Calculated properties

Calculations on a nanosheet of ordered In₀.₅Al₀.₅Cl₃ (space group C2) (2 layers) with r²SCAN+rVV10 yield an electron affinity of 3.75 eV.
Calculations on a two-dimensional structure of Hf$_{4}$PtS$_{10}$ (space group C2/m) (layer count 2) with r²SCAN+D3(BJ) yield an electron affinity of 5.10 eV.
With r²SCAN+rVV10, we obtain for a (11-20) slab of Fe$_{3}$Sb$_{2}$Ti$_{2}$ (space group R3m) (10.4 Å thick layer) an electron affinity of 4.12 eV.
With DFT (LDA), we obtain for a (100) slab of Pb$_{5}$SSe$_{2}$Te$_{2}$ (space group Imm2) (8.8 Å thick layer) an electron affinity of 3.94 eV.
Calculations on a two-dimensional structure of SSeZr (space group P2/m) (layer count 4) with r²SCAN+rVV10 yield an electron affinity of 5.42 eV.
With PBEsol+D3(BJ), we obtain for a two-dimensional structure of CCl$_{2}$Lu$_{2}$ (space group R-3m) (1L nanosheet) an electron affinity of 4.91 eV.
With r²SCAN+rVV10, we obtain for a (100) slab of Al$_{3}$AsSb$_{2}$ (space group I-4m2) (8.5 Å thick layer) an electron affinity of 4.14 eV.
Calculations on a (010) slab of Pb$_{4}$Se$_{2}$SnTe$_{3}$ (space group Cm) (4.4 Å thick layer) with DFT (r2SCAN) yield an electron affinity of 3.38 eV.
With DFT (LDA), we obtain for neutral $\mathrm{Cl_{Br}}$ in a sheet of BrClZr (supercell of 36 atoms) (remark: doubtful) an electron affinity of 3.23 eV.
With HSE12+SOC, we obtain for a two-dimensional structure of B$_{2}$C$_{8}$HgN$_{8}$ (space group P-3m1) (layer count 2) an electron affinity of 4.36 eV.
Calculations on a (010) slab of Au$_{2}$CsP (space group Cmcm) (7.2 Å thick layer) with HSE12s yield an electron affinity of 1.73 eV.
Calculations on a (100) slab of Ba$_{4}$I$_{5}$Sb (space group C2/m) (10.1 Å thick layer) with r²SCAN+rVV10 yield an electron affinity of 2.50 eV.
Calculations on a sheet of SrPbZn2O2S2 (space group P3m1) (1 layer) with hybrid DFT (HSE06) (remark: doubtful) yield an electron affinity of 6.00 eV.
Calculations on a two-dimensional structure of germanium monoxide (GeO) with DFT (PBEsol) yield an electron affinity of 3.04 eV.
Calculations on the (10-10) surface of Ba2MgF6 (space group P-3m1) (9.9 Å film) with r²SCAN+SOC yield an electron affinity of 0.30 eV.
Calculations on the (110) surface of Cu2HfS3 (space group C2/m) (10.8 Å film) with DFT (PBEsol) yield an electron affinity of 4.62 eV.
Calculations on a (110) slab of Pb$_{2}$SSe (space group I4$_{1}$/amd) (8.5 Å thick layer) with HSEsol yield an electron affinity of 3.27 eV.
With DFT (PBEsol), we obtain for a (010) slab of AsBiS$_{3}$ (space group Pnma) (3.8 Å thick layer) an electron affinity of 3.46 eV.
Calculations on a two-dimensional structure of F$_{2}$O$_{6}$P$_{2}$Zr (space group P-3m1) (layer count 3) with DFT (LDA) yield an electron affinity of 4.02 eV.
Calculations on a (100) slab of Fr$_{2}$H$_{2}$Pt (space group I4/mmm) (4.4 Å thick layer) with hybrid DFT (HSE06) yield an electron affinity of 1.04 eV.
With DFT (r2SCAN), we obtain for the (010) surface of MgCu2SiSSe3 (space group Cm) (4.0 Å film) an electron affinity of 3.18 eV.
Calculations on a (0001) slab of Ag$_{2}$S$_{2}$Sr (space group P-3m1) (20.7 Å thick layer) with DFT (PBEsol) yield an electron affinity of 4.05 eV.
With HSE06+D3, we obtain for a sheet of Mo4S5Se2Te (space group Pm) (3 layers) (remark: doubtful) an electron affinity of 3.54 eV.
Calculations on a (11-20) slab of potassium tantalate (KTaO$_{3}$) (space group R-3) (5.4 Å thick layer) with DFT (r2SCAN) yield an electron affinity of 1.42 eV.